First-principles data

We ran r²SCAN on TiCuZn [P-6m2] and found that its shear elastic modulus is 46.6 GPa, its Young's modulus of elasticity is 125 GPa, its transverse contraction ratio is 0.34, its D<sub>calc</sub> is 7.10 g/cm³, its bulk modulus −V(∂P/∂V) is 127 GPa and its universal anisotropy index (5G_V/G<sub>R</sub> + K<sub>V</sub>/K<sub>R</sub> − 6) is 2.6.

We ran r²SCAN on orthorhombic Y<sub>2</sub>IrP [#38] and found that its interband ε<sub>2</sub> at 3 eV is 15 and its interband ε<sub>2</sub> at 5 eV is 8.5.

We ran r²SCAN on BaZnSi [P63/mmc] and found that its interband ε<sub>2</sub> at 0.5 eV is 8.2, its interband ε<sub>2</sub> at 0.75 eV is 9.7, its interband ε<sub>2</sub> at 1 eV is 10, its interband ε<sub>2</sub> at 1.25 eV is 21, its interband ε<sub>2</sub> at 1.5 eV is 19 and its interband ε<sub>2</sub> at 2 eV is 11.

When cubic CsFe(CN)<sub>3</sub> [#225] is calculated with HSE06, the calculated direct gap E<sub>g</sub>^dir is 5.10 eV and the calculated band gap including spin-orbit coupling is 5.06 eV.

We ran r²SCAN+rVV10 on monoclinic Ba<sub>6</sub>Bi<sub>2</sub>PS [#14] and found that its formation enthalpy is -1.4 eV atom⁻¹.

When tetragonal TiMnRh<sub>6</sub> [#123] is calculated with r²SCAN, the 3d-projected local density of states at the Fermi level per eV per titanium atom is 0.59, the 3d-projected local density of states at the Fermi level per eV per manganese atom is 0.44 and the 4d-projected local density of states at the Fermi level per eV per rhodium atom is 0.82.

We ran r²SCAN on monoclinic As<sub>2</sub>Te<sub>2</sub>O<sub>9</sub> [#9] and found that its Pugh's ratio B/G is 1.60, its longitudinal sound velocity is 4.42 km/s, its transverse wave speed c<sub>T</sub> is 2.58 km/s, its average speed of sound is 2.86 km/s, its Debye temperature T<sub>D</sub> is 350 K and its κ<sub>L</sub>,min is 0.90 W m-1 K-1.

When orthorhombic Sc<sub>3</sub>VO<sub>7</sub> [#20] is calculated with r²SCAN, the m<sub>h</sub>* along a is 1.1 m0, the effective hole mass parallel to b is 2.3 m0 and the m<sub>h</sub>* along c is 2.4 m0.

We ran r²SCAN on tetragonal SmCuP<sub>2</sub> [#139] and found that its mean Bader basin volume V<sub>Bader</sub> of Sm is 17.2 Å^3, its mean Bader basin volume V<sub>Bader</sub> of Cu is 11.7 Å^3 and its mean Bader basin volume V<sub>Bader</sub> of P is 20.7 Å^3.

When monoclinic CuFe<sub>3</sub>(PO<sub>4</sub>)<sub>4</sub> [#6] is calculated with r²SCAN+U, the electron occupation of the 3d subshell per copper atom is 9.0, the occupied Cu 3d band center relative to the valence band maximum is -4.22 eV, the electron occupation of the 3d subshell per iron atom is 5.6, the occupied Fe 3d band center relative to the valence band maximum is -5.69 eV, the electron occupation of the 3p subshell per phosphorus atom is 1.0 and the occupied P 3p band center relative to the valence band maximum is -5.04 eV.

When BaCo(SeO3)2 [Pnma] is calculated with r²SCAN+U, the DOS effective mass m<sub>d</sub>* of the conduction band is 2.5 m0, the conduction-band effective DOS at room temperature is 1e+20 cm⁻³, the ΔE to next CB (same spin) is 0.00 eV, the m<sub>h</sub>* is 16 m0, the m<sub>dh</sub>* is 15 m0 and the effective density of states for holes at room temperature is 1.5e+21 cm⁻³.

When monoclinic HgB<sub>2</sub>F<sub>6</sub> [#15] is calculated with r²SCAN+rVV10, the splitting of the top two valence bands is 2.12 eV.

We ran r²SCAN on Co2CuSnGe [Pmma] and found that its formation enthalpy is 0.0 eV atom⁻¹.

When Rh2In2Sn [P4/mbm] is calculated with r²SCAN, the ħω_p (intraband, unscreened) is 4.71 eV, the minimum unscreened plasma energy over polarizations is 4.56 eV, the lowest plasmon energy is 13.14 eV, the plasmonic figure of merit −ε′/ε″ at 633 nm is 0.10, the solar absorptivity of the opaque material is 44 % and the visible light transmission (VLT) through a 10 nm film is 29 %.

When rhombohedral FrPt<sub>2</sub>Se<sub>3</sub> [#166] is calculated with r²SCAN+rVV10, the formation enthalpy is -0.7 eV atom⁻¹.

We ran r²SCAN on tetragonal BaCoZnGa<sub>2</sub> [#123] and found that its barium site moment is 0.08 μ_B and its cobalt site moment is 0.70 μ_B.